Simulation summary

[transition-state theory on rev-vdW-DF2//r²SCAN+rVV10] (101) surface of α-cristobalite SiO₂ with a single-silanol density of 4.9 nm⁻², etch step (*CH2)SiF2(CH3) + HF(g) → *CH3 + SiF3(CH3)(g) (HF breaking the last Si-C back bond), lateral cell size: 1.63 nm² (remark: r2SCAN+rVV10 missed its lab check on barriers): log10(r/s⁻¹) for barrier crossing per vacant site from the gas at 1 Torr and 25 °C = -17.3, log10(r/s⁻¹) for barrier crossing per vacant site from the gas at 1 Torr and 250 °C = -8.7, log10(r/s⁻¹) for barrier crossing per vacant site from the gas at 1 Torr and 600 °C = -4.1, base-10 logarithm of the first-order rate constant in s⁻¹ for reaction of the adsorbed reactant at 25 °C = -16.2, base-10 logarithm of the first-order rate constant in s⁻¹ for reaction of the adsorbed reactant at 250 °C = -3.9, base-10 logarithm of the first-order rate constant in s⁻¹ for reaction of the adsorbed reactant at 600 °C = 2.7
[transition-state theory on r²SCAN+rVV10] F/Si(100)-(2×1) with F-Si-Si-F dimers, etch step (*Si)2(*SiF)SiF + HCl(g) → (*Si)2SiClF + *SiHF (HCl breaking the Si-Si dimer bond), lateral cell size: 1.18 nm² (remark: this method missed its lab check on barriers): log10(r/s⁻¹) for barrier crossing per vacant site from the gas at 1 Torr and 25 °C = -15.7, log10(r/s⁻¹) for barrier crossing per vacant site from the gas at 1 Torr and 250 °C = -7.8, log10(r/s⁻¹) for barrier crossing per vacant site from the gas at 1 Torr and 600 °C = -3.4, base-10 logarithm of the first-order rate constant in s⁻¹ for reaction of the adsorbed reactant at 25 °C = -9.9, base-10 logarithm of the first-order rate constant in s⁻¹ for reaction of the adsorbed reactant at 250 °C = -0.7
[transition-state theory on HSE06-D3(BJ)//r²SCAN+rVV10 with a CCSD(T) cluster correction] hydrogen-covered silicon (001) 2×1 surface, reaction SiH3(g) + H* → SiH4(g) (abstraction by a radical) at a surface Ge atom next to Ge, 2.36 nm² simulation cell (remark: r2SCAN+rVV10 missed its lab check on barriers): log10(rate/s⁻¹) per free site from the gas at 1 Torr, 400 °C = 2.6, log10(rate/s⁻¹) per free site from the gas at 1 Torr, 600 °C = 2.9, log10(rate/s⁻¹) per free site from the gas at 1 Torr, 800 °C = 3.2, log10(rate/s⁻¹) per free site from the gas at 1 Torr, 1000 °C = 3.4, log₁₀ of the first-order rate constant for reaction from the adsorbed state, in s⁻¹, at 400 °C = 10.1, log₁₀ of the first-order rate constant for reaction from the adsorbed state, in s⁻¹, at 600 °C = 10.7
[transition-state theory on RPBE//r²SCAN+rVV10] Ru(0001) surface, no adsorbates or surface termination groups, reaction SiCl4 → SiCl3* + Cl* (dissociative adsorption), 1.01 nm² simulation cell (remark: r2SCAN+rVV10 missed its lab check on barriers): log10(rate/s⁻¹) per free site from the gas at 1 Torr, 200 °C = -11.3, log10(rate/s⁻¹) per free site from the gas at 1 Torr, 300 °C = -9.0, log10(rate/s⁻¹) per free site from the gas at 1 Torr, 400 °C = -7.3
[transition-state theory on rev-vdW-DF2//r²SCAN+rVV10] H/Ge(111), reaction Si3H8(g) + H* → SiH3* + Si2H6(g) (exchange with a surface group; the two bonds swap partners) at a surface Ge atom, 1.25 nm² simulation cell (remark: not checked against measurements): log10(rate/s⁻¹) per free site from the gas at 1 Torr, 300 °C = -13.2, log10(rate/s⁻¹) per free site from the gas at 1 Torr, 400 °C = -11.0, log10(rate/s⁻¹) per free site from the gas at 1 Torr, 500 °C = -9.3, log₁₀ of the first-order rate constant for reaction from the adsorbed state, in s⁻¹, at 300 °C = -4.1, log₁₀ of the first-order rate constant for reaction from the adsorbed state, in s⁻¹, at 400 °C = -1.6, log₁₀ of the first-order rate constant for reaction from the adsorbed state, in s⁻¹, at 500 °C = 0.3